We ran rev-vdW-DF2 on CCHCHCCHC(ads) on O-precovered Ru(0001) with an O areal density of 9.8 × 10^14 cm⁻² (1.02 nm² cell) and found that its nearest-neighbour C_ads–Ru_surf distance is 1.98 Å, its maximum C–C bond distance in the adsorbate is 1.46 Å and its max. C-H bond length (adsorbate) is 1.10 Å.